First-principles data

Q: What does ωB97M-V//r²SCAN+rVV10 give for the reaction Al* + F* + H2(g) → AlH* + HF(g) at a top Al atom (originally bonded to 2 O and 2 F) on amorphous Al2O3 film surface carrying 7.2 fluorine atoms per nm² (1.11 nm² cell) (remark: not checked against measurements; one patch of a glass that a learned potential made; the surface is metastable, as it has a lower form)?
A: The reaction energy of ligand uptake is 1.70 eV.

Task: estimate the RPBE//r²SCAN+rVV10 result for the reaction Zn* + F* + HNMe2(g) → Zn(NMe2)* + HF(g) at a top Zn atom (originally bonded to 4 F and 1 O) on fluorinated wurtzite ZnO(10-10), with 11.9 F per nm² (1.34 nm² cell) (remark: not checked against measurements; the surface is metastable, as it has a lower form).
Answer: reaction energy of ligand uptake 0.83 eV

Q: What does r²SCAN+rVV10 give for the reaction Ti(CH3)2* + F* + Al(CH3)3(g) → Ti(CH3)3* + AlF(CH3)2(g) at a top Ti atom (originally bonded to 4 O and 2 F) on fluorinated anatase TiO2(101), with 10.3 F per nm² (1.16 nm² cell) (remark: not checked against measurements; a state may be metastable)?
A: The reaction energy of ligand uptake is 1.69 eV.

Task: estimate the rev-vdW-DF2//r²SCAN+rVV10 result for the reaction GaCl2* + F* + HCl(g) → GaCl3* + HF(g) at a top Ga atom (originally bonded to 3 F and 2 O) on fluorinated β-phase Ga2O3(010) with 11.6 F per square nanometre (1.37 nm² cell) (remark: not checked against measurements; a state may be metastable; the surface is metastable, as it has a lower form).
Answer: reaction energy of ligand uptake 0.31 eV

Task: estimate the rev-vdW-DF2//r²SCAN+rVV10 result for the reaction Ga(hfac)2* + F* + Hhfac(g) → Ga(hfac)3* + HF(g) at a top Ga atom (originally bonded to 5 F) on fivefold site on the (01-12) surface of GaF3 (2.01 nm² cell) (remark: not checked against measurements; a state may be metastable; crowded by its periodic images).
Answer: reaction energy of ligand uptake 0.78 eV

Q: What does ωB97M-V//r²SCAN+rVV10 give for the reaction Zr(NH2)* + F* + NH3(g) → Zr(NH2)2* + HF(g) at a top Zr atom (originally bonded to 6 F) on (100) face of β-ZrF4 (1.54 nm² cell) (remark: not checked against measurements; a state may be metastable)?
A: The reaction energy of ligand uptake is 0.91 eV.

Task: estimate the RPBE//r²SCAN+rVV10 result for the reaction Cu* + Cl* + C2H6(g) → Cu(C2H5)* + HCl(g) at a top Cu atom (originally bonded to 4 Cl) on CuCl2 (001) surface (1.67 nm² cell) (remark: not checked against measurements; a lower magnetic state may exist; a state may be metastable; an electron also moves, which the equation doesn't show; its electronic state is in doubt).
Answer: reaction energy of ligand uptake 1.20 eV

Task: estimate the r²SCAN+rVV10 result for the reaction HfCl* + F* + HCl(g) → HfCl2* + HF(g) at the added Hf atom (originally bonded to 6 F) on HfF4(100) with one added HfF4 unit (1.52 nm² cell) (remark: not checked against measurements).
Answer: reaction energy of ligand uptake 0.27 eV